First-principles data

We ran harmonic transition-state theory on RPBE//rev-vdW-DF2 on the reaction SiH2Cl2* → SiHCl2* + H* on Si-terminated C54-TiSi2(111) precovered with 3.7 N(CH3)2 per nm² (1.36 nm² cell) (remark: the layer rearranges into a higher form than its reference, and a lower one may exist) and found that its log10 of the backward rate constant in s⁻¹ (300 °C, per site at unit coverages) is 4.2 and its log10 of the reaction probability per collision from the gas (300 °C, if the layer doesn't block it) is -18.1.

We ran harmonic transition-state theory on RPBE//rev-vdW-DF2 on *Mo(CH2CHCCH2) → *Mo + *CH2CHCCH2 on Mo(110) and found that its log10 of the backward rate constant in s⁻¹ (300 °C, per site at unit coverages) is 6.8.

We ran harmonic transition-state theory on RPBE//rev-vdW-DF2 on the surface reaction Al(C2H5)2* + TiF4* → Al(C2H5)2F* + TiF3* on the Al-terminated γ-TiAl(110) surface (remark: may include the slab's own magnetism; a reactant or product has no intact minimum) and found that its log10 of the backward rate constant in s⁻¹ (300 °C, per site at unit coverages) is 11.3.

When the elementary step SiH4(ad) → SiH3(ad) + H(ad) on acac-modified Rh(111) (ligand density 1.3 nm⁻²) (1.57 nm² cell, acac: acetylacetonate) is calculated with harmonic transition-state theory on optB88-vdW//rev-vdW-DF2 (remark: the same calculation in rev-vdW-DF2 missed its lab check on clean surfaces' barriers; a bond is so stretched that an adsorbate may be little more than its pieces; an adsorbed state may be short-lived; the path may rise further; only an estimate, as no saddle converged; further bonds break past the saddle), the log10 of the backward rate constant in s⁻¹ (300 °C, per site at unit coverages) is -6.4.